crystal	case	theory	remark	r_min(C–Ti), charge state q = -2 [angstrom]	off-center displacement of C (charge state -2) [angstrom]
rhombohedral TiBaO3	C incorporated on the O sublattice (CO)	HSE	this charge state isn't settled	1.87	0.08